Computed values

We ran r2SCAN on HSE06 geometries on a defect pair of a carbon atom occupying an oxygen lattice site and a vacancy on the oxygen sublattice in ferroelectric orthorhombic HfO2 (charge +1, spin 1/2, on the O site with 4 Hf at a mean 2.18 Å and the O site with 4 Hf at a mean 2.18 Å, about C1 symmetry, nucleus: Hf with 5 O at 2.04 to 2.20 Å and 1 C at 2.18 Å, 2.18 Å from the atom with the most spin) (remark: this charge is never the stable one; the electron may be partly the host's own; the isotropic part lacks core polarization) and found that its A_iso(¹⁷⁷Hf) is -29.5 MHz and its ¹⁷⁷Hf dipolar HFC A_dip (A∥ = A_iso + 2A_dip) is 1.02 MHz.